Calculated properties

| formula | space group | system | functional | density of states within about 0.2 eV of the Fermi energy [states/eV per atom] | average Fermi velocity [10⁵ m/s] |
|---|---|---|---|---|---|
| Ti2N | P-3m1 | on the lattice of Hf2N | SCAN | 0.842 | 2.280 |